crystal; symmetry; functional; mass density [g/cm^3]; cohesive energy [eV atom⁻¹]; DOS at the Fermi level [per eV per atom]
Zr2Sn intermetallic; #140; r2SCAN+rVV10; 7.35; 5.68; 0.424